Sc4Ag2ZnAl in R-3m, point defect V_{Ag}^0, 32-atom cell, from the pure elements
functional: DFT-HSE06
remark: doubtful: it includes the strain energy of another functional's geometry
energy of formation: 1.45 eV